[DFT (r2SCAN)] InGa₆P₇ (space group R3m, No. 160): calculated lowest direct band-gap energy E_dir = 1.540 eV